First-principles data

CsIn2C4 (space group Pmma) by r2SCAN+rVV10 => width of the hyperbolic range of photon energy 0.83 eV, chroma C* 6, lightness L* 83, redness a* 3, yellowness b* 5, least plasma energy over polarisations 0.37 eV
orthorhombic PRuZr by r2SCAN meta-GGA => width of the hyperbolic range of photon energy 0.00 eV, chroma C* 4, lightness L* 76, redness a* 4, yellowness b* 1, least plasma energy over polarisations 2.67 eV
BaIn2Mg3 (space group P6/mmm) by r2SCAN meta-GGA => width of the hyperbolic range of photon energy 0.00 eV, chroma C* 4, lightness L* 83, redness a* 4, yellowness b* -1, least plasma energy over polarisations 4.28 eV
D023 Cu3Zn (space group I4/mmm) by r2SCAN meta-GGA => width of the hyperbolic range of photon energy 0.00 eV, chroma C* 23, lightness L* 91, redness a* 2, yellowness b* 23, least plasma energy over polarisations 7.34 eV